Simulation summary

Calculations on the Ti5RhSb2 (101) surface [I4/mcm] (9.2 Å film) with PET-MAD-S 1.6 (machine-learned potential) yield a γ_surf of 1.7 J/m2.
Calculations on the (001) surface of γ-MnO2 [C2/m] (10.5 Å film) with r²SCAN (remark: not the ground state) yield a γ_surf of 1.0 J/m2.
Calculations on the lanthanum tantalate (110) surface [Cmc21] (11.4 Å film) with r²SCAN yield a γ_surf of 1.0 J/m2.
Calculations on the Cu2InAlTe4 (100) surface [I-4] (15.2 Å film) with r2SCAN+D4 yield a γ_surf of 0.7 J/m2.
With LDA, we obtain for the (100) surface of Pd3Te2 [Cmcm] (7.8 Å film) (remark: doubtful: it includes the strain energy of another functional's geometry) a γ_surf of 0.8 J/m2.
Calculations on the (11-20) surface of PdCu2Sn2 [P-6m2] (4.4 Å film) with PET-OMat-S (machine-learned potential) yield a γ_surf of 0.7 J/m2.
With r2SCAN+SOC, we obtain for the Pd3Sn (100) surface [I4/mmm] (8.1 Å film) (remark: doubtful: it includes the strain energy of another functional's geometry) a γ_surf of 1.4 J/m2.
With LDA, we obtain for the InAl3P3Sb (11-20) surface [R3m] (10.1 Å film) (remark: doubtful: it includes the strain energy of another functional's geometry) a γ_surf of 0.8 J/m2.
With r²SCAN, we obtain for the K2AgVS4 (010) surface [Fddd] (6.4 Å film) a γ_surf of 0.2 J/m2.
Calculations on the VGa2Al8 (001) surface [P-1] (6.9 Å film) with PET-OMAD-S (machine-learned potential) yield a γ_surf of 0.9 J/m2.
With r2SCAN+rVV10, we obtain for the Sr2TcO4 (001) surface [I4/mmm] (19.2 Å film) (remark: doubtful: it includes the strain energy of another functional's geometry) a γ_surf of 1.0 J/m2.
With MEAM (force field), we obtain for the vanadium (001) surface [Pm-3n] (8.9 Å film) a γ_surf of 2.4 J/m2. Measurements on V (bcc, Im-3m) find a mean surface energy of 2.5 J/m².
Calculations on the (100) surface of Fe2Co3Ni2 [C2/m] (3.8 Å film) with r²SCAN yield a γ_surf of 2.6 J/m2.
With HSE06, we obtain for the YNiGa (010) surface [Pnma] (4.2 Å film) (remark: doubtful: it includes the strain energy of another functional's geometry) a γ_surf of 1.4 J/m2.
With HSE06, we obtain for the BaScAuS3 (010) surface [P21/m] (7.8 Å film) a γ_surf of 0.4 J/m2.
Calculations on the AlGeP (11-20) surface [P3m1] (7.8 Å film) with HSE06 (remark: doubtful: it includes the strain energy of another functional's geometry) yield a γ_surf of 1.0 J/m2.
With PET-MAD-S 1.6 (machine-learned potential), we obtain for the Ti3Cu2Al4 (010) surface [C2/m] (6.4 Å film) a γ_surf of 1.8 J/m2.
Calculations on the (11-20) surface of KLiTlSb [R3m] (7.1 Å film) with LDA (remark: doubtful: it includes the strain energy of another functional's geometry) yield a γ_surf of 0.5 J/m2.
With PBEsol, we obtain for the La2NiGa10 (101) surface [I4/mmm] (4.2 Å film) a γ_surf of 1.1 J/m2.
Calculations on the Pb6S5 (110) surface [C2/m] (5.9 Å film) with LDA (remark: doubtful: it includes the strain energy of another functional's geometry) yield a γ_surf of 0.4 J/m2.
Calculations on the SrSnF6 (001) surface [Fm-3m] (8.7 Å film) with HSE06 yield a γ_surf of 0.3 J/m2.
Calculations on the (010) surface of La3NPSb [P21/m] (12.9 Å film) with AM05 (remark: doubtful: it includes the strain energy of another functional's geometry) yield a γ_surf of 1.0 J/m2.
With r²SCAN, we obtain for the Y5ZrN6 (010) surface [C2/m] (5.1 Å film) a γ_surf of 2.5 J/m2.
Calculations on the (100) surface of YSc2N3 [P4/nmm] (9.8 Å film) with r²SCAN yield a γ_surf of 2.4 J/m2.